Compound & Symmetry & Functional & Volume [A^3/atom] \\
\hline
K$_{2}$CdGeSe$_{4}$ & #82 & r2SCAN+rVV10 & 29.8 \\